formula & case & theory & remark & infrared intensity (per cell, field normal to the surface) [km/mol] \\
\hline
hydroxylated α-cristobalite SiO$_2$(101) (single silanols, 4.9 OH/nm²) & band of the bend of OH bonded to Si (the highest in wavenumber of 3 such; one mode per cell) at the reacting site before the step Sn-O-H* + HfCl4 → Sn-O-HfCl3* + HCl (earlier: SnCl4 binds at O-H and loses Cl as HCl, then H2O replaces the grafted group's Cl with OH, releasing HCl (three times)), lateral cell size 1.6 nm² & rev-vdW-DF2 & not checked against measurements & 19 \\